Relaxed structures from a DFT study of these cases:
- a 2-atom Re cluster on α-cristobalite SiO2(101) with 2.4 OSiMe3 and 2.4 OH per nm²
- a single Re adatom on α-cristobalite SiO2(101) with 2.4 OSiMe3 and 2.4 OH per nm²
- a 3-atom Re cluster on α-cristobalite SiO2(101) with 2.4 OSiMe3 and 2.4 OH per nm²
- a 4-atom Re cluster on α-cristobalite SiO2(101) with 2.4 OSiMe3 and 2.4 OH per nm²
- a 5-atom Re cluster on α-cristobalite SiO2(101) with 2.4 OSiMe3 and 2.4 OH per nm²
- a 6-atom Re cluster on α-cristobalite SiO2(101) with 2.4 OSiMe3 and 2.4 OH per nm²

They can include metastable forms and reference structures, such as a clean host or a free molecule. Learned potentials proposed many of the starting structures, and made any amorphous part.

A slab (C12H48O64Re4Si36), relaxed in r2SCAN+rVV10 with the first 40 atoms held:
164
Lattice="12.8567 0 0 -2.0524 12.6918 0 0 0 30.6" pbc="T T F"
H 7.08 2.814 2
H 3.353 5.987 2
H -0.375 9.16 2
H 8.755 12.333 2
H 1.73 0.184 2.474
H 10.859 3.357 2.474
H 7.132 6.53 2.474
H 3.405 9.703 2.474
O 5.86 1.102 3.332
O 2.133 4.275 3.332
O 11.262 7.448 3.332
O 7.535 10.621 3.332
Si 6.589 2.542 3.355
Si 2.862 5.715 3.355
Si -0.866 8.888 3.355
Si 8.264 12.061 3.355
Si 2.254 0.294 3.843
O 9.266 0.518 3.774
Si 11.383 3.467 3.843
O 5.539 3.691 3.774
Si 7.656 6.64 3.843
O 1.812 6.864 3.774
Si 3.929 9.813 3.843
O 10.942 10.037 3.774
O 0 2.816 3.898
O 9.129 5.989 3.898
O 5.402 9.162 3.898
O 1.675 12.335 3.898
Si 5.232 0.017 4.345
O 2.383 1.84 4.29
Si 1.505 3.19 4.345
O 11.512 5.013 4.29
Si 10.634 6.363 4.345
O 7.785 8.186 4.29
Si 6.907 9.536 4.345
O 4.058 11.358 4.29
O 7.806 2.577 4.414
O 4.078 5.75 4.414
O 0.351 8.923 4.414
O 9.48 12.096 4.414
Si 9.1 1.724 4.825
Si 5.377 4.892 4.836
Si 1.653 8.07 4.837
Si 10.777 11.231 4.846
O 10.402 2.68 4.866
O 6.683 5.844 4.864
O 2.956 9.022 4.863
O -0.78 12.195 4.866
O 5.292 0.656 5.841
O 6.95 10.182 5.831
O 1.464 3.782 5.868
O 10.688 6.942 5.866
O 8.851 1.121 6.291
O 5.189 4.274 6.312
O 1.504 7.463 6.321
O 10.621 10.523 6.286
O 6.11 8.115 7.168
O 2.27 11.383 7.201
O 11.236 0.592 7.264
O 9.891 4.924 7.334
Si 6.669 9.624 7.32
Si 5.017 0.143 7.354
Si 1.272 3.35 7.428
O 7.518 3.74 7.45
Si 10.432 6.454 7.387
O 0.651 1.874 7.487
Si 9.729 1.023 7.633
O 3.813 6.942 7.564
O 0.038 10.024 7.64
Si 6.003 4.265 7.701
Si 2.316 7.521 7.715
Si -1.489 10.563 7.72
O 3.965 1.097 8.131
O 2.713 3.415 8.148
O 9.292 7.358 8.096
O 5.548 10.501 8.084
O 6.384 0.104 8.213
Si 12.578 0.75 8.201
Si 8.949 3.924 8.17
Si 5.287 7.168 8.188
O 8.013 9.659 8.197
Si 1.509 10.386 8.221
O -1.435 12.09 8.21
O 0.285 4.35 8.251
O 6.072 5.761 8.325
O 11.769 6.563 8.284
O 2.376 9.022 8.312
O 9.688 2.502 8.371
O 6.961 12.669 8.608
O 5.259 3.299 8.743
O 10.553 9.606 8.734
O 1.525 6.597 8.759
Si 3.84 2.526 8.884
Si 9.174 8.783 8.888
Si 5.542 11.932 8.861
Si 0.151 5.787 8.969
H 8.324 5.58 9.516
O 8.596 4.654 9.631
O 12.078 1.039 9.661
O 5.256 7.784 9.688
O 1.469 11.008 9.719
H 4.975 8.699 9.797
H 1.05 11.867 9.83
H -0.193 8.891 10.079
H 7.349 1.9 10.377
O 3.473 2.31 10.432
O 8.836 8.469 10.415
O 5.404 11.678 10.431
O 0.035 5.86 10.62
H 5.681 1.416 10.748
Re 11.088 2.369 10.738
H 2.596 8.032 10.811
H -0.21 3.074 11.042
H 4.505 5.221 11.001
H 11.293 8.441 11.082
C -0.49 8.627 11.094
C 6.681 1.536 11.163
H 5.835 4.125 11.356
H 7.263 6.056 11.373
H 6.477 9.986 11.377
H 1.624 4.476 11.636
Re 9.334 4.159 11.659
C 4.866 4.472 11.713
Re 11.526 4.455 11.722
Si 0.452 7.157 11.675
C 2.274 7.495 11.704
H -0.296 9.499 11.724
H 2.881 6.596 11.807
Si 5.287 12.623 11.825
H 6.672 2.298 11.941
Si 3.634 3.083 11.903
Si 8.194 8.291 11.931
H 5.748 8.543 12.085
C 6.604 9.218 12.139
C 7.873 6.465 12.181
H 8.916 6.041 12.266
H 3.049 11.659 12.303
C 2.023 3.835 12.42
H 7.59 12.073 12.514
Re 9.97 2.029 12.588
H 2.482 8.139 12.566
H 1.268 3.088 12.676
H 5.016 4.978 12.671
C 8.922 0.174 12.765
C 4.007 11.697 12.828
H 9.746 9.91 12.969
H 4.347 10.669 12.977
H 7.359 6.275 13.124
H 6.587 9.72 13.109
H 3.391 0.985 13.152
H 5.078 1.495 13.218
C 4.053 1.852 13.228
H 8.874 3.681 13.234
H 10.35 8.26 13.169
C 9.451 8.876 13.168
H 2.213 4.447 13.306
H 11.692 6.244 13.405
C -0.114 6.573 13.356
H 8.666 0.039 13.833
H 0.506 5.778 13.773
H 3.844 12.135 13.814
H -0.042 7.427 14.039
H 3.865 2.315 14.201
H 9.022 8.842 14.173

A slab (C12H48O64Re4Si36, net moment 2 μB), relaxed in r2SCAN+rVV10 with the first 40 atoms held:
164
Lattice="12.8567 0 0 -2.0524 12.6918 0 0 0 30.6" pbc="T T F"
H 7.08 2.814 2
H 3.353 5.987 2
H -0.375 9.16 2
H 8.755 12.333 2
H 1.73 0.184 2.474
H 10.859 3.357 2.474
H 7.132 6.53 2.474
H 3.405 9.703 2.474
O 5.86 1.102 3.332
O 2.133 4.275 3.332
O 11.262 7.448 3.332
O 7.535 10.621 3.332
Si 6.589 2.542 3.355
Si 2.862 5.715 3.355
Si -0.866 8.888 3.355
Si 8.264 12.061 3.355
Si 2.254 0.294 3.843
O 9.266 0.518 3.774
Si 11.383 3.467 3.843
O 5.539 3.691 3.774
Si 7.656 6.64 3.843
O 1.812 6.864 3.774
Si 3.929 9.813 3.843
O 10.942 10.037 3.774
O 0 2.816 3.898
O 9.129 5.989 3.898
O 5.402 9.162 3.898
O 1.675 12.335 3.898
Si 5.232 0.017 4.345
O 2.383 1.84 4.29
Si 1.505 3.19 4.345
O 11.512 5.013 4.29
Si 10.634 6.363 4.345
O 7.785 8.186 4.29
Si 6.907 9.536 4.345
O 4.058 11.358 4.29
O 7.806 2.577 4.414
O 4.078 5.75 4.414
O 0.351 8.923 4.414
O 9.48 12.096 4.414
Si 5.376 4.897 4.835
Si 1.645 8.066 4.84
Si 10.778 11.237 4.849
Si 9.109 1.719 4.852
O 10.409 2.675 4.863
O 6.683 5.846 4.865
O 2.955 9.014 4.867
O -0.77 12.185 4.866
O 5.197 0.651 5.832
O 1.555 3.802 5.846
O 10.728 6.979 5.833
O 6.929 10.15 5.853
O 8.952 1.131 6.346
O 5.167 4.314 6.32
O 1.401 7.475 6.319
O 10.568 10.635 6.332
O 0.574 1.838 7.246
O 9.708 4.993 7.21
O 5.848 8.214 7.219
Si 4.852 0.193 7.341
Si 1.166 3.338 7.349
Si 10.304 6.492 7.307
Si 6.516 9.681 7.346
O 2.162 11.4 7.304
O 7.406 3.826 7.638
O 3.609 6.888 7.616
O -0.096 10.069 7.712
O 11.154 0.637 7.78
Si 9.633 1.153 7.818
Si 5.897 4.362 7.753
Si 2.119 7.492 7.759
O 9.153 7.489 7.842
Si -1.607 10.641 7.798
O 0.068 4.362 7.95
O 3.784 1.181 8.045
O 5.422 10.668 8.014
O 6.221 0.275 8.18
Si 5.065 7.221 8.227
Si 12.657 0.898 8.329
O 2.465 3.415 8.313
Si 8.878 4.071 8.255
O 11.546 6.555 8.332
O 7.794 9.665 8.33
Si 1.381 10.38 8.295
O 9.599 2.647 8.442
O 5.919 5.86 8.374
O 2.23 8.999 8.353
O -1.526 12.136 8.406
O 5.073 3.404 8.74
O 8.79 0.145 8.754
O 1.275 6.582 8.777
Si 9.045 8.772 8.824
O 10.382 9.678 8.763
Si 5.329 12.059 8.837
Si 3.706 2.559 8.884
Si -0.062 5.677 8.875
O -0.071 1.714 9.697
O 8.828 4.782 9.72
O 4.94 7.851 9.721
H 8.524 5.697 9.758
H 4.375 8.626 9.809
O 1.332 10.957 9.811
H 0.674 11.631 10.007
H 6.429 2.278 10.286
O 8.84 8.175 10.305
H 3.803 5.243 10.394
O -0.272 5.298 10.428
O 4.932 11.784 10.376
H 8.114 1.789 10.532
O 3.577 2.262 10.468
H 12.471 1.488 10.603
H 11.266 8.219 10.73
H 6.223 9.588 10.714
H 2.088 5.081 10.77
H 0.17 8.221 10.848
C 7.13 1.858 11.006
C 3.089 4.981 11.181
H 6.366 6.61 11.415
C -0.754 7.949 11.371
H 7.408 10.672 11.451
H 4.227 0.197 11.61
Si 6.698 0.158 11.615
H 10.077 4.82 11.635
C 6.861 9.734 11.58
H 7.245 2.559 11.831
Si 3.483 3.275 11.778
Si -0.658 6.144 11.801
Si 8.056 8.348 11.759
H 1.41 2.178 11.983
H 3.22 5.713 11.978
H 7.826 5.865 12.086
C 7.182 6.745 12.131
H -0.8 8.565 12.271
C 2.947 12.505 12.276
H 6.819 12.482 12.255
H 5.772 4.009 12.375
C 10.616 5.344 12.441
H 2.81 11.424 12.355
Re 10.978 2.73 12.53
H 6.22 9.825 12.458
H 9.9 9.659 12.625
C 2.163 2.44 12.826
C 4.984 3.431 12.859
H 9.896 6.05 12.857
H 1.492 6.567 12.985
C 5.916 12.572 12.977
Re -0.019 1.6 13.118
H 6.742 6.78 13.131
C 9.293 8.851 13.068
Re 10.234 0.673 13.222
H 5.399 2.49 13.216
C 0.592 5.98 13.166
H 4.857 0.244 13.27
H 2.589 1.527 13.257
H 10.847 4.677 13.315
H 0.867 4.944 13.355
H 9.975 8.08 13.424
Re 10.057 12.126 13.364
H 7.957 0.785 13.608
H 1.801 3.108 13.619
H 5.825 11.684 13.598
H 4.657 4 13.736
H 8.76 9.261 13.931
H 0.126 6.362 14.08

A slab (C12H48O64Re4Si36, net moment 2 μB), relaxed in r2SCAN+rVV10 with the first 40 atoms held:
164
Lattice="12.8567 0 0 -2.0524 12.6918 0 0 0 30.6" pbc="T T F"
H 7.08 2.814 2
H 3.353 5.987 2
H -0.375 9.16 2
H 8.755 12.333 2
H 1.73 0.184 2.474
H 10.859 3.357 2.474
H 7.132 6.53 2.474
H 3.405 9.703 2.474
O 5.86 1.102 3.332
O 2.133 4.275 3.332
O 11.262 7.448 3.332
O 7.535 10.621 3.332
Si 6.589 2.542 3.355
Si 2.862 5.715 3.355
Si -0.866 8.888 3.355
Si 8.264 12.061 3.355
Si 2.254 0.294 3.843
O 9.266 0.518 3.774
Si 11.383 3.467 3.843
O 5.539 3.691 3.774
Si 7.656 6.64 3.843
O 1.812 6.864 3.774
Si 3.929 9.813 3.843
O 10.942 10.037 3.774
O 0 2.816 3.898
O 9.129 5.989 3.898
O 5.402 9.162 3.898
O 1.675 12.335 3.898
Si 5.232 0.017 4.345
O 2.383 1.84 4.29
Si 1.505 3.19 4.345
O 11.512 5.013 4.29
Si 10.634 6.363 4.345
O 7.785 8.186 4.29
Si 6.907 9.536 4.345
O 4.058 11.358 4.29
O 7.806 2.577 4.414
O 4.078 5.75 4.414
O 0.351 8.923 4.414
O 9.48 12.096 4.414
Si 9.106 1.723 4.821
Si 1.65 8.067 4.843
O 10.409 2.675 4.866
Si 5.378 4.893 4.854
O 6.682 5.845 4.862
O 2.953 9.021 4.866
Si 10.778 11.236 4.851
O -0.776 12.194 4.865
O 1.532 3.825 5.834
O 10.676 7.007 5.823
O 6.921 10.162 5.841
O 5.252 0.603 5.858
O 8.886 1.086 6.275
O 1.445 7.467 6.325
O 10.585 10.642 6.341
O 5.194 4.323 6.354
O 9.26 5.308 7.216
O 0.25 2.066 7.263
Si 0.962 3.514 7.31
Si 10.039 6.72 7.272
O 5.588 8.449 7.278
Si 6.353 9.872 7.329
Si 4.688 0.343 7.354
O 1.84 11.629 7.367
Si 9.516 1.313 7.733
O -0.124 4.637 7.731
O 9.032 7.908 7.664
O 10.965 0.612 7.848
O 3.682 1.544 7.751
Si 2.009 7.619 7.83
Si -1.7 10.78 7.849
O 5.341 11.054 7.777
Si 5.753 4.504 7.865
O 7.217 3.829 8.004
O 3.471 6.957 7.97
O -0.234 10.124 7.977
O 9.678 2.877 8.077
Si 12.471 1 8.292
Si 8.761 4.195 8.281
O 5.87 6.052 8.297
O 2.142 9.159 8.283
O -1.576 12.331 8.287
O 5.885 0.352 8.445
O 2.157 3.563 8.395
O 11.218 6.683 8.379
Si 4.981 7.409 8.37
O 7.558 9.904 8.408
Si 1.281 10.522 8.408
O 8.493 0.624 8.757
Si 3.477 2.729 8.826
Si -0.317 5.848 8.777
O 0.968 6.832 8.79
Si 8.857 9.035 8.812
Si 5.201 12.275 8.821
O 4.747 3.725 8.862
O 10.153 10.01 8.854
O 12.518 1.714 9.751
O 8.901 4.716 9.81
O 5.099 8.144 9.792
O 1.382 11.134 9.899
H 9.789 4.878 10.148
O 8.682 8.35 10.242
O 3.265 2.128 10.302
O -0.542 5.318 10.296
O 5.24 11.819 10.373
H 12.204 1.207 10.502
H 4.44 8.117 10.531
H -0.813 8.019 10.606
H 2.137 4.741 10.715
H 1.573 10.542 10.658
H 10.149 0.883 10.76
H 8.294 11.813 10.767
H 2.572 6.431 10.908
H 7.67 2.225 11.088
H 0.614 8.626 11.2
C 7.902 12.664 11.33
C 2.032 5.602 11.382
C -0.249 7.833 11.532
Si 0.219 5.992 11.623
Si 6.061 12.547 11.614
H 0.724 3.109 11.654
H 10.318 6.33 11.81
H 6.309 1.487 11.924
C 7.398 1.543 11.898
Si 3.031 2.191 11.912
Si 8.625 8.151 11.871
H 4.521 4.167 12.012
H 8.683 5.71 12.036
H 6.275 8.915 11.972
H 6.397 7.172 12.086
H 10.406 9.873 12.069
H 0.631 12.478 12.071
H 10.486 0.036 12.284
H 4.434 0.172 12.341
H 0.727 1.483 12.323
C 1.241 2.448 12.347
H 2.503 5.363 12.338
C 9.369 6.51 12.315
H -0.911 8.16 12.346
C 6.854 8.109 12.421
H 4.997 10.743 12.447
C 3.393 0.465 12.574
C 4.213 3.392 12.717
C 9.54 9.576 12.666
H 7.741 1.983 12.838
Re 1.399 8.772 12.826
H 8.896 10.452 12.756
Re 3.447 7.872 12.852
H 11.862 4.339 13.026
H 5.117 2.885 13.058
C 5.699 11.41 13.084
C -0.433 5.258 13.206
H 1.14 2.845 13.359
H 9.541 6.448 13.392
Re 1.829 10.963 13.435
H 6.766 8.166 13.51
H 6.56 10.863 13.466
H 3.764 3.879 13.585
H 3.216 0.505 13.666
H 11.771 5.955 13.729
H 9.892 9.323 13.67
Re 3.83 9.965 13.678
H 0.399 5.029 13.873
H 5.2 11.975 13.881

A slab (C12H48O64Re4Si36), relaxed in r2SCAN+rVV10 with the first 40 atoms held:
164
Lattice="12.8567 0 0 -2.0524 12.6918 0 0 0 30.6" pbc="T T F"
H 7.08 2.814 2
H 3.353 5.987 2
H -0.375 9.16 2
H 8.755 12.333 2
H 1.73 0.184 2.474
H 10.859 3.357 2.474
H 7.132 6.53 2.474
H 3.405 9.703 2.474
O 5.86 1.102 3.332
O 2.133 4.275 3.332
O 11.262 7.448 3.332
O 7.535 10.621 3.332
Si 6.589 2.542 3.355
Si 2.862 5.715 3.355
Si -0.866 8.888 3.355
Si 8.264 12.061 3.355
Si 2.254 0.294 3.843
O 9.266 0.518 3.774
Si 11.383 3.467 3.843
O 5.539 3.691 3.774
Si 7.656 6.64 3.843
O 1.812 6.864 3.774
Si 3.929 9.813 3.843
O 10.942 10.037 3.774
O 0 2.816 3.898
O 9.129 5.989 3.898
O 5.402 9.162 3.898
O 1.675 12.335 3.898
Si 5.232 0.017 4.345
O 2.383 1.84 4.29
Si 1.505 3.19 4.345
O 11.512 5.013 4.29
Si 10.634 6.363 4.345
O 7.785 8.186 4.29
Si 6.907 9.536 4.345
O 4.058 11.358 4.29
O 7.806 2.577 4.414
O 4.078 5.75 4.414
O 0.351 8.923 4.414
O 9.48 12.096 4.414
Si 9.108 1.726 4.835
Si 5.374 4.892 4.849
Si 1.648 8.066 4.832
Si 10.78 11.238 4.836
O 10.409 2.68 4.864
O 6.679 5.844 4.864
O 2.95 9.02 4.862
O -0.781 12.201 4.862
O 1.515 3.792 5.848
O 5.285 0.587 5.867
O 10.68 6.922 5.874
O 6.949 10.132 5.852
O 8.923 1.151 6.323
O 5.144 4.311 6.335
O 1.415 7.432 6.289
O 10.575 10.61 6.298
O 5.491 8.526 7.321
Si 6.756 9.534 7.342
Si 5.063 0.024 7.372
Si 1.367 3.241 7.355
O 9.198 5.407 7.413
Si 10.486 6.388 7.392
O 1.706 11.763 7.36
O 0.046 2.3 7.45
Si 9.425 1.377 7.836
O 2.659 2.381 7.772
Si 5.678 4.518 7.847
Si 1.988 7.708 7.769
O 8.047 8.696 7.82
Si -1.741 10.855 7.8
O 11.764 5.534 7.905
O 3.421 6.991 7.929
O 4.276 11.849 7.884
O 7.135 3.832 7.989
O -0.298 10.173 7.992
O 10.885 0.718 8.054
O 2.151 9.273 8.064
O -1.594 12.446 8.062
O 5.834 6.075 8.233
O 9.55 2.929 8.262
Si 4.921 7.408 8.347
Si 12.428 1.05 8.35
O 4.899 1.246 8.417
Si 8.636 4.26 8.399
O 1.225 4.463 8.396
O 10.315 7.612 8.43
Si 1.229 10.571 8.355
O 6.554 10.73 8.406
O 8.345 0.649 8.772
O 0.917 7.056 8.789
O 10.022 10.195 8.774
Si 3.848 2.387 8.869
O 4.636 3.806 8.859
Si 0.194 5.612 8.873
Si 9.27 8.77 8.877
Si 5.545 11.903 8.877
O 8.719 4.873 9.903
O 4.855 7.969 9.861
O 1.424 10.991 9.882
O -0.187 1.427 9.955
H 12.449 2.329 10.219
O 3.242 2.121 10.323
H 5.636 8.32 10.294
O -0.161 5.389 10.439
O 8.75 8.586 10.373
O 5.184 11.752 10.441
H 10.985 11.451 10.506
H 8.271 4.4 10.608
H -0.977 8.145 10.634
H 9.995 0.934 10.844
H 6.524 1.842 10.775
H 2.561 7.403 10.993
H 2.743 5.66 11.068
H 8.146 11.894 11.058
H 0.468 8.791 11.359
C 9.739 0.094 11.492
H 8.022 2.404 11.523
C -0.351 8.035 11.523
C 7.187 1.706 11.634
C 2.278 6.517 11.562
Re 0.775 11.608 11.568
Re -1.292 12.581 11.555
Si 0.428 6.335 11.686
H 10.097 6.447 11.721
Si 5.833 12.651 11.691
Si 3.219 1.988 11.968
H 0.896 2.938 12.01
H 4.964 3.759 12.032
H 6.417 7.354 11.97
Si 8.655 8.452 12.016
H 6.252 9.126 12.03
H 4.973 0.233 12.185
H -1.027 8.28 12.375
C 6.833 8.272 12.393
H 10.226 0.266 12.457
C 3.943 0.392 12.529
H 6.64 1.979 12.537
C 9.526 6.88 12.543
C 1.426 2.171 12.58
C 4.102 3.492 12.648
H 2.732 6.611 12.553
H 3.45 4.365 12.693
H 0.699 1.348 12.877
H 8.792 6.134 12.859
H 8.521 10.711 12.892
C 9.291 9.924 12.958
Re 0.124 9.977 13.054
H 11.792 5.101 13.245
Re 10.999 11.094 13.222
H 4.373 11.372 13.237
C -0.062 5.53 13.29
C 5.389 11.771 13.268
H 10.197 7.051 13.387
H 6.671 8.227 13.474
H 6.067 10.938 13.463
H 3.933 0.316 13.618
H 1.542 2.569 13.596
H 0.636 4.741 13.572
H 4.458 3.294 13.662
H 9.274 9.546 14.005
H -0.055 6.271 14.095
H 5.456 12.454 14.12
H 0.872 10.599 14.403
H -1.742 11.969 14.65

A slab (C12H48O64Re4Si36, net moment 2 μB), relaxed in PBEsol with the first 40 atoms held:
164
Lattice="12.8567 0 0 -2.0524 12.6918 0 0 0 30.6" pbc="T T F"
H 7.08 2.814 2
H 3.353 5.987 2
H -0.375 9.16 2
H 8.755 12.333 2
H 1.73 0.184 2.474
H 10.859 3.357 2.474
H 7.132 6.53 2.474
H 3.405 9.703 2.474
O 5.86 1.102 3.332
O 2.133 4.275 3.332
O 11.262 7.448 3.332
O 7.535 10.621 3.332
Si 6.589 2.542 3.355
Si 2.862 5.715 3.355
Si -0.866 8.888 3.355
Si 8.264 12.061 3.355
Si 2.254 0.294 3.843
O 9.266 0.518 3.774
Si 11.383 3.467 3.843
O 5.539 3.691 3.774
Si 7.656 6.64 3.843
O 1.812 6.864 3.774
Si 3.929 9.813 3.843
O 10.942 10.037 3.774
O 0 2.816 3.898
O 9.129 5.989 3.898
O 5.402 9.162 3.898
O 1.675 12.335 3.898
Si 5.232 0.017 4.345
O 2.383 1.84 4.29
Si 1.505 3.19 4.345
O 11.512 5.013 4.29
Si 10.634 6.363 4.345
O 7.785 8.186 4.29
Si 6.907 9.536 4.345
O 4.058 11.358 4.29
O 7.806 2.577 4.414
O 4.078 5.75 4.414
O 0.351 8.923 4.414
O 9.48 12.096 4.414
Si 5.378 4.896 4.849
Si 9.113 1.719 4.862
O 10.416 2.678 4.879
O 6.689 5.846 4.882
Si 1.647 8.066 4.853
O 2.962 9.014 4.884
Si 10.78 11.236 4.861
O -0.765 12.187 4.882
O 5.218 0.636 5.849
O 10.721 6.989 5.843
O 1.558 3.789 5.86
O 6.933 10.148 5.862
O 5.153 4.321 6.345
O 1.391 7.488 6.344
O 8.963 1.137 6.367
O 10.558 10.64 6.352
O 9.703 4.999 7.206
O 0.611 1.819 7.308
Si 10.305 6.5 7.329
O 5.854 8.219 7.255
O 2.179 11.391 7.343
Si 4.865 0.191 7.368
Si 1.184 3.333 7.378
Si 6.525 9.691 7.368
O 3.605 6.897 7.635
O 7.4 3.833 7.651
O -0.091 10.063 7.712
O 11.17 0.658 7.832
Si 9.645 1.179 7.845
Si 5.888 4.374 7.786
Si 2.11 7.499 7.793
Si -1.606 10.641 7.822
O 9.151 7.484 7.906
O 3.783 1.19 8.048
O 0.069 4.353 7.97
O 5.43 10.691 8.031
O 6.222 0.291 8.241
O 2.486 3.441 8.348
Si 8.873 4.095 8.274
Si 5.056 7.237 8.271
Si 1.372 10.386 8.338
Si 12.673 0.903 8.404
O 5.914 5.871 8.425
O 11.551 6.551 8.362
O 2.226 9 8.424
O 7.807 9.691 8.358
O 9.607 2.674 8.48
O -1.513 12.129 8.459
O 8.807 0.175 8.796
O 5.088 3.406 8.798
O 1.279 6.577 8.824
O 10.399 9.674 8.807
Si 3.713 2.555 8.922
Si -0.06 5.663 8.913
Si 9.044 8.784 8.882
Si 5.348 12.074 8.88
O 8.822 4.822 9.738
H 8.522 5.75 9.749
O -0.026 1.673 9.801
O 4.91 7.874 9.768
H 4.272 8.606 9.835
O 1.284 10.971 9.857
H 0.627 11.674 9.997
H 6.424 2.273 10.381
O 8.822 8.226 10.379
O 5.004 11.781 10.436
O 3.573 2.21 10.503
O -0.268 5.248 10.465
H 3.709 5.217 10.548
H 8.152 1.849 10.571
H 12.31 1.611 10.661
H 11.171 8.114 10.85
H 1.98 4.976 10.91
H 0.091 8.141 10.973
H 6.118 9.562 10.959
C 7.173 1.875 11.08
C 2.993 4.893 11.323
H 6.359 6.546 11.391
C -0.838 7.845 11.493
H 9.971 4.775 11.586
Si 6.826 0.16 11.696
H 7.345 10.621 11.712
H 4.358 0.117 11.765
C 6.809 9.664 11.804
H 7.282 2.578 11.918
Si 3.44 3.18 11.856
Si -0.705 6.029 11.877
Si 8.036 8.289 11.857
H 7.838 5.778 12.042
H 1.446 1.824 12.092
C 7.177 6.654 12.121
H 3.095 5.594 12.165
H 7.07 12.55 12.286
Re 11.027 2.808 12.446
C 10.575 5.158 12.444
H -0.897 8.45 12.41
C 3.112 12.451 12.424
H 5.729 3.945 12.458
H 3.011 11.358 12.51
H 6.216 9.684 12.732
C 2.165 2.274 12.909
C 4.949 3.331 12.933
H 9.897 5.856 12.969
H 9.691 9.682 13.046
C 6.099 12.62 13.022
H 1.425 6.479 13.108
H 6.728 6.642 13.129
H 5.386 2.374 13.248
C 9.237 8.688 13.229
Re -0.03 1.713 13.309
C 0.517 5.884 13.275
H 5.031 0.194 13.426
Re 10.196 0.854 13.388
H 10.724 4.395 13.356
H 10.044 7.959 13.381
H 2.654 1.449 13.456
H 0.784 4.841 13.501
H 6.04 11.708 13.631
H 8.046 0.832 13.695
H 1.716 2.993 13.651
H 4.618 3.864 13.841
H 0.013 6.286 14.172
H 8.661 8.759 14.168
Re 9.951 12.476 14.18
